Compound & Symmetry & Case & Method & Remark & Energy relative to the unstrained cell [meV/atom] \\
\hline
AgInSn$_2$ & P4/mmm, no. 123 & shear strain of +6.75% between the [100] and [001] directions & PBEsol & doubtful & 2.032 \\